HgReCl₆ (P3₁12)
functional: r²SCAN+rVV10
compression modulus: 16 GPa

HoMnPS (Cmc2₁)
functional: r²SCAN+rVV10
remark: 4f levels left out
calculated energy band gap: 0.7 eV

Mn₂BiAs (Pnma)
functional: r²SCAN with spin-orbit coupling in second variation
r2SCAN m_orb at the site with the largest local moment: 0.035 μB

Pb₃Ru₂O₈ (C2)
functional: r²SCAN
remark: the magnetic order is undecided
total magnetic moment per atom: 0.0 Bohr magnetons per atom

Co₂Pt (P3̄m1)
functional: r²SCAN
rigidity modulus: 107 GPa
modulus of elasticity in tension: 279 GPa

HfFeGaH (P4/nmm), double counting: fixed, bands: r2scan, kelvin: 600
functional: r²SCAN+DMFT at 600 K with a fixed double counting
share of the density of states projected onto magnetic ions at the poorer gap edge in dynamical mean-field theory (0 if there is no gap or a wide band sets it): 0.00 %

Li₂V₃O₅ (P4₂/m), transition: Néel
functional: r²SCAN+U fit to orders
mean-field T_N from exchange constants fitted to magnetic orderings: 810 K
Curie-Weiss temperature from energy mapping: -773 K
spin-wave bandwidth (total-energy mapping method): 215 meV
magnon speed from a fit to the energies of magnetic configurations: 50.7 km s⁻¹

ScTa₆Ge (F4₁32)
functional: r²SCAN
crystal density: 13.93 g cm⁻³
energy above the lowest-energy combination of other phases: 264 meV atom⁻¹
E_coh per atom: 6.95 eV per atom
DOS at the Fermi level: 0.99 per eV per atom

Sr₂ZnSeO₆ (I4/m)
functional: r²SCAN
crystal density: 5.95 g cm⁻³
energy above the lowest-energy combination of other phases: 48 meV atom⁻¹
E_coh per atom: 4.46 eV per atom

La₄BiO₄I (Cmmm)
functional: r²SCAN
crystal density: 6.86 g cm⁻³
energy above the lowest-energy combination of other phases: -54 meV atom⁻¹
E_coh per atom: 6.16 eV per atom

MgVO₃ (Imma)
functional: r²SCAN+U
remark: the magnetic order is undecided
site magnetic moment (max.): 0.74 μB
μ0M: 0.21 T
lowest energy among non-FM spin configurations, referenced to FM: 0.0 meV per magnetic atom

HfGe₄Bi₅ (P4/mmm)
functional: r²SCAN+rVV10
total magnetic moment per atom: 0.0 Bohr magnetons per atom

NbSn₂Bi (C2/m)
functional: r²SCAN+rVV10
crystal density: 8.68 g cm⁻³
energy above the lowest-energy combination of other phases: 68 meV atom⁻¹
E_coh per atom: 4.11 eV per atom
DOS at the Fermi level: 0.49 per eV per atom

WMnB (113) surface (Fmmm)
functional: r²SCAN
surface energy σ: 2.6 J/m²

Ga(CO3)F (P21/c)
functional: r²SCAN
calculated energy band gap: 5.6 eV

CuAlSn2As4 (I-4)
functional: r²SCAN
mean atomic volume: 25 Å³ per atom

ilmenite CdSnO₃ (R3̄)
functional: r²SCAN
ΔEf: -1.6 eV per atom

ordered Ba₀.₄Sr₀.₆O (P1̄)
functional: r²SCAN
total magnetic moment per atom: 0.0 Bohr magnetons per atom

HfTi₅Cr₆Ge₆ (120) surface (Amm2)
functional: r²SCAN
surface energy σ: 1.9 J/m²

Ti₃MoN₅ (C2/m)
functional: r²SCAN
ΔEf: -1.5 eV per atom

Si₃As₂S₃ (P3̄m1)
functional: r²SCAN+rVV10
crystal density: 3.30 g cm⁻³
energy above the lowest-energy combination of other phases: 243 meV atom⁻¹
E_coh per atom: 3.95 eV per atom
DOS at the Fermi level: 0.11 per eV per atom

monoclinic As₂Te₃
functional: the RPA on formation and cohesion (on r²SCAN's orbitals)
RPA cohesive energy: 2.46 eV per atom
RPA energy of formation ΔEf: 0.00 eV per atom
measured: cohesive energy = 2.64 eV per atom (heats of formation), formation enthalpy = -9 kcal/mol (298 K)

Rh₃Te₈ (P2/m)
functional: r²SCAN
total magnetic moment per atom: 0.0 Bohr magnetons per atom

ZnAlPO (P2)
functional: r²SCAN+rVV10
mean atomic volume: 15 Å³ per atom

GaSiSb (P3)
functional: r²SCAN+rVV10
ΔEf: -0.1 eV per atom

SrZrO₃ (R3̄)
functional: DD-r²SCANH with spin-orbit coupling
offset of the lowest direct gap above the band gap computed with DD-r²SCANH: 0.05 eV

ZrAu₂Al₂ (C2/m)
functional: r²SCAN
ΔEf: -0.6 eV per atom

Co₆BeSi₁₂ (Cm)
functional: r²SCAN
site magnetic moment (max.): 0.74 μB
μ0M: 0.00 T
Fermi-level spin polarization magnitude: 0.00 %
lowest energy among non-FM spin configurations, referenced to FM: -5 meV per magnetic atom

Ga₂MoO₆ (P2₁/c)
functional: r²SCAN+rVV10
mean atomic volume: 11 Å³ per atom

Ag₂RhSiSe₅ (P1̄)
functional: r²SCAN+rVV10
crystal density: 6.31 g cm⁻³
energy above the lowest-energy combination of other phases: 177 meV atom⁻¹
E_coh per atom: 3.61 eV per atom
DOS at the Fermi level: 0.20 per eV per atom

Na₂₁CaZr₁₂O₃₅(NO₂) (Cm)
functional: derived from DFT (r²SCAN)
band gap of the r2SCAN starting point for G0W0: 2.71 eV

CuFeO₂ (I4̄2d)
functional: r²SCAN+U
crystal density: 5.36 g cm⁻³
energy above the lowest-energy combination of other phases: 135 meV atom⁻¹
measured: CuFeO2 (delafossite, R-3m): density = 5.41 g/cm³